Calculated properties

r2SCAN+rVV10 run on Cu₂O(100) surface bearing 5.6 bridging OH groups per nm², representing the native oxide of copper, reaction CoCp2 → C10H9Co* + H* (by C-H scission; CoCp2 = bis(cyclopentadienyl)cobalt), 1.43 nm² supercell (remark: not checked against measurements) finished: reaction energy from the separated reactants to the adsorbed products, with the surface annealed = -0.89 eV
LAK on r2SCAN geometries run on amorphous indium gallium zinc oxide with an atomic ratio of In:Ga:Zn = 1:3:6, O atom (bonded to 1 Ga and 2 Zn at 1.81 to 1.89 Å), defect-free, melt-quenched sample 4 (remark: such values missed their lab check; a learned potential made the glass) finished: ¹⁷O quadrupole coupling constant (C_Q) = 4.64 MHz
LAK ΔSCF on r2SCAN geometries run on amorphous In₂O₃ (a-In₂O₃), defect-free, melt-quenched sample 2 (remark: such values missed their lab check; a learned potential made the glass) finished: change in the average core-level separation Eb(O 1s) − Eb(In 3d) compared with the In₂O₃ crystal = -0.11 eV
detailed balance with unit sticking on optB88-vdW//rev-vdW-DF2 run on SiCl3OC(CH3)(CHC(CH3)(O)) adsorbed on Co/Si-terminated CoSi2(110) (remark: the same calculation in rev-vdW-DF2 missed its lab check on binding energies; a lower, chelated state may have been missed) finished: common logarithm of the desorption rate coefficient k_des in s⁻¹ at 200 °C = -0.2, common logarithm of the desorption rate coefficient k_des in s⁻¹ at 300 °C = 3.3, common logarithm of the desorption rate coefficient k_des in s⁻¹ at 400 °C = 5.7
r2SCAN meta-GGA run on a-InGaZnO₄ (cooling rate 270 K/ps), O atom (bonded to 3 In and 1 Ga; to 2 In and 1 Ga without the defect; 3.55 Å from the defect) at an O vacancy holding one H (charge -1; as H on metal; the missing O was bonded to 2 In and 2 Zn; nearest metals Zn at 1.9 Å, In at 2.0 Å, In at 2.5 Å, Zn at 2.8 Å and In at 3.5 Å) (remark: not checked against measurements; a learned potential made the glass; metals trap two of the electrons, and in HSE06 such forms are almost never as stable as charge +1; includes a lasting rearrangement of the glass; without the cell's charged background, about 0.2 eV higher per unit of positive charge; with the core hole its sign may differ) finished: initial-state O 1s core-level binding energy shift relative to the O average in the defect-free film = 0.37 eV, O 1s binding energy shift in the initial-state approximation, relative to the same atom without the defect = 0.16 eV
scalar-relativistic r2SCAN run on an isolated pair of neutral Zn and W atoms, lowest electronic state found, the interaction energy over the bare nuclei's repulsion (remark: not checked against measurements) finished: screening function φ(0.8 Å) = 0.0109, screening function φ(0.9 Å) = 0.00734
optB88-vdW//rev-vdW-DF2 run on NbSi₂ (niobium disilicide) (space group No. 181), (112̄1) face, outer planes as cut: NbSi/Si/Si/NbSi at depths of 0.0/0.1/1.5/1.6 Å (remark: not checked against measurements) finished: electron work function = 4.45 eV [experimental value: NbSi2 (P6222): work function = 4.2 eV]
r2SCAN+rVV10 run on a 3-atom Cu cluster on Si(100)-(2×1), with one NH2 and one H on each dimer, and every NH2 on the same side of the row, lowest form found, unreacted with the surface (remark: this method missed its lab check; an atom lies within the surface; may include a change of the surface itself; includes the cost of raising sunken adatoms to the surface; rests on an intact structure that is metastable against reacting with the surface; the flat form may be barely stable, or a saddle) finished: energy gain per atom on clustering of isolated adatoms (positive if clustering is favorable) = 0.60 eV, energy required to detach a single atom from the cluster onto the bare surface as an isolated adatom = 1.00 eV
ωB97M-V//ωB97X-D3(BJ) run on gas-phase unimolecular decomposition of the AlCl₂(OH₂) cation to AlCl(OH₂) + Cl⁺ (remark: not checked against measurements) finished: energy change on dissociation at 0 K = 10.13 eV
PBE0-D3(BJ)/SMD//B3LYP-D4 with no outer waters run on aqueous conversion of [Pb(C5H7O2)(H2O)3]⁺ (roughly square pyramidal, singlet, ligand bound by 2 carbonyl O) to [Pb(C5H7O2)]⁺ (bent, singlet, ligand bound by 2 carbonyl O), balanced by liquid water; ligand, in any protonation state: acetylacetonate (remark: not checked against measurements) finished: standard Gibbs energy change (ΔG°, 25 °C) = 5.2 kJ mol⁻¹
DFT-LDA run on monoclinic (P21/c) Hf0.25Zr0.75O2 with uncompensated vacancies on 3.12% of the O sites, stress-free, one quasi-random Zr24Hf8O62 cell (remark: not checked against measurements) finished: shortest axis of the pseudocubic unit cell = 5.071 Å, intermediate pseudocubic lattice constant = 5.172 Å, longest edge of the pseudocubic cell = 5.222 Å
HSE06 hybrid DFT run on o-Hf₀.₅Zr₀.₅O₂(100)/a-SiO₂ heterostructure, Hf atom (bonded to 6 O at 2.10 to 2.18 Å; 2.2 Å from the defect's centre; 4.1 Å into the orthorhombic Hf0.5Zr0.5O2 from the interface) at an O vacancy (charge +1; spin moment 1 μB; 3.0 Å into the orthorhombic Hf0.5Zr0.5O2 from the interface) in a stack (remark: one small model of the interface; the alloy is an ordered stand-in) finished: IAO partial charge on Hf in the ground state = 1.39 e